With r2SCAN, we obtain for a (10-10) slab of SrAgIn in No. 189 (20.2 Å slab) a density of states within about 0.2 eV of the Fermi level of 0.557 states/eV per atom.

With r2SCAN+D3(BJ), we obtain for the neutral N interstitial in Ta3MoS6Se2 in No. 44 (relative to the pure elements, supercell of 24 atoms) a formation energy of 1.4 eV.

Calculations on a (11-20) slab of ordered Ba0.5Ca0.5As in No. 187 (9.4 Å slab) with PBEsol yield a surface energy of 0.8 J/m2.

Calculations on Mg2Zn3CdSe4Te2 in Cm with PBEsol yield a formation energy of -0.7 eV/atom.